Simulation summary

compound & symmetry & case & method & remark & result \\
\hline
cubic Ca6 Hf1 S6 Se2 & Fm-3m, cubic & - & PET-OMAD-S (machine-learned potential) & - & V/N 24.2 Å3/atom \\
trigonal As4 Cu4 Sr3 & P-3m1, trigonal & - & r²SCAN & - & lattice parameter a 4.173 Å; lattice parameter c 15.73 Å \\
cubic Np3 Se4 & I-43d, cubic & - & MS-B86bl & - & N(E) within ~0.4 eV of E$_F$ 2.297 states/eV per atom; spin polarization near the Fermi level 99.21 %; highest spin magnetic moment among all atomic sites 4.096 μ_B \\
orthorhombic Pt1 Sb1 Se1 & Pmn2$_1$, orthorhombic & - & PBEsol & - & lowest zone-center optical phonon frequency (negative if imaginary) 66.67 cm⁻¹ \\
monoclinic Ge3 Nb1 Si1 Ti1 & C2, monoclinic & neutral antisite Si on the Nb sublattice, 36-atom cell, from the pure elements & HSE06 & doubtful: it includes the strain energy of another functional's geometry & formation energy 4.59 eV \\
monoclinic Ge7 Si6 Sn3 & Cm, monoclinic & - & HISS & - & N(E) within ~0.4 eV of E$_F$ 0.013 states/eV per atom \\
monoclinic Cr1 Ge2 Li1 O6(010) & C2/c, monoclinic & 8.5 Å film & r²SCAN+rVV10 & - & γ$_{surf}$ 2.11 J/m² \\
triclinic Br3 I1 Na1(001) & P-1, triclinic & 16.1 Å film & WC & - & calculated E$_{gap}$ 1.54 eV \\
monoclinic Ag1 F5 Fr1(100) & C2/m, monoclinic & 8.9 Å film & HSE06 & - & work function 9.04 eV \\
tetragonal Al5 Pd1 Rh4 & P4/mmm, tetragonal & neutral Pd vacancy defect, 40-atom cell & r²SCAN-L & - & N(E) within ~0.4 eV of E$_F$ 0.305 states/eV per atom \\
tetragonal Ca4 Sn1 Te5 & I4/mmm, tetragonal & Sr replacing Ca (site 1 of 2), 5% Sr & r²SCAN & - & lattice parameter a 4.534 Å; lattice parameter c 32.08 Å; average distance from the dopant site to its 6 nearest neighbors 3.278 Å; lattice volume change on a per-atom basis 0.879 % \\
rhombohedral Al3 Ca2 Pd1 & R-3m, rhombohedral & Ge replacing Al, 1 in 12 & r²SCAN & - & N(E) within ~0.4 eV of E$_F$ 0.435 states/eV per atom \\
Na2YBiTe4 & P2/m & Sn substituting for Bi, 1 in 4 & PBEsol & - & ΔE$_{sub}$ 0.36 eV \\
rhombohedral Au1 Co1 Ir2 La6 & R3, rhombohedral & Pd replacing Au, 1 in 4 & r²SCAN+SOC & - & N(E) within ~0.4 eV of E$_F$ 0.757 states/eV per atom \\
monoclinic Bi1 Ge1 Sb1 Te4 & Pm, monoclinic & two-dimensional (2D) nanosheet, 2 layers & r²SCAN+rVV10 & - & mean NN distance 2.951 Å; thickness t measured between outermost atomic centres 25.50 Å; average interlayer spacing 14.28 Å \\
orthorhombic Cl1 Gd1 O3 Se1 & Pnma, orthorhombic & F replacing O (2-fold site), 1 in 12 & HSE06 & doubtful & calculated widest DOS gap near the Fermi level E$_F$ 2.319 eV \\